Calculated properties

| Crystal | Symmetry | Theory | Calculated band gap E$_{g}$ [eV] |
|---|---|---|---|
| D019 Fe$_{3}$Ge | P6$_{3}$/mmc | DFT-HSE06 | 0.0 |
| monoclinic Na$_{3}$Ag$_{2}$AuC$_{6}$ | C2/m | DFT-HSE06 | 2.1 |